In4AlPSb4 (space group I-4m2, #119) by HISS -> computed band gap 0.90 eV
WMo2Re (space group P4/mmm, #123) by HSE06 -> computed band gap 0.00 eV
Li3MoO3F3 (space group R3, #146) by BEEF-vdW -> computed band gap 3.90 eV
AlGaSi2O6 (space group P31m, #157) by r²SCAN+D3(BJ)-ATM -> computed band gap 4.79 eV
BaGa2 (space group Fd-3m) by HISS -> computed band gap 0.00 eV
In2Ga3Al2As7 (space group R3m, #160) by HSE06 -> computed band gap 0.85 eV
PtSe (space group R3m, #160) by HISS -> computed band gap 0.00 eV
MgZn5Te6 (space group P3m1) by TPSSh -> computed band gap 2.10 eV
In3AlN3Sb (space group Cm, #8) by LDA -> computed band gap 0.00 eV
zinc aluminum selenide (ZnAl2Se4) (space group I-42m, #121), ε_biax = -2% in the (110) plane by HISS -> computed band gap 3.33 eV; vs experiment: unstrained ZnAl2Se4 (I-4): band gap = 3.68 eV (single crystal, 10 K, direct, from A exciton series limit, E||c, excitonic reflection spectra)
L10 VPt, ε_biax = +2% in the (001) plane by HSE06 -> computed band gap 0.00 eV
CdHgS2 (space group I-42d, #122) by HISS -> computed band gap 1.64 eV
AgZn2AlS4 (space group I-42m, #121), in the unit cell of NaZn2AlS4 by optB88-vdW -> computed band gap 1.66 eV
Ti3ZnAl2 (space group Cmmm, #65) by r²SCAN+SOC -> computed band gap 0.00 eV
GaAl6BN8 (space group P-4m2, #115), ε_biax = +2% in the (001) plane by r2SCAN -> computed band gap 3.57 eV
Al2SeSCl2 (space group P-1, #2) by HSE12+SOC -> computed band gap 5.08 eV